First-principles data

DFT-LDA predicts that the Ca4Sb2N (100) surface (space group I4/mmm) (11.8 Å film) has an electronic density of states near the Fermi level (within about 0.2 eV) of 0.571 states/eV per atom.
DFT (PBEsol) gives the (100) surface of MoCo3Ni4 (space group I4/mmm) (6.9 Å film) (remark: doubtful) an electronic density of states near the Fermi level (within about 0.2 eV) of 1.273 states/eV per atom, a spin polarization near EF of -30.59 % and a maximum atom-resolved spin moment of 1.881 μ_B.
r2SCAN+D3(BJ) gives Y2CuSe (space group Cmcm) an electronic density of states near the Fermi level (within about 0.2 eV) of 0.565 states/eV per atom.
HSE06 hybrid DFT gives the (100) surface of BaIn4Bi2 (space group P42/mnm) (9.1 Å film) (remark: doubtful) an electronic density of states near the Fermi level (within about 0.2 eV) of 0.276 states/eV per atom.
HSE06 hybrid DFT predicts that the Au4Cu2Zn3 (010) surface (space group C2/m) (5.7 Å film) (remark: doubtful) has an electronic density of states near the Fermi level (within about 0.2 eV) of 0.305 states/eV per atom.
DFT (PBEsol) predicts that the Cu3In (0001) surface (space group P6_3/mmc) (8.6 Å film) has an electronic density of states near the Fermi level (within about 0.2 eV) of 0.377 states/eV per atom.
HSEsol predicts that the D019 Fe3Ga (10-10) surface (space group P6_3/mmc) (8.8 Å film) has an electronic density of states near the Fermi level (within about 0.2 eV) of 0.288 states/eV per atom, a spin polarization near EF of -23.98 % and a maximum atom-resolved spin moment of 3.043 μ_B.
HISS gives the Ir3Rh (100) surface (space group I4/mmm) (9.5 Å film) an electronic density of states near the Fermi level (within about 0.2 eV) of 0.731 states/eV per atom.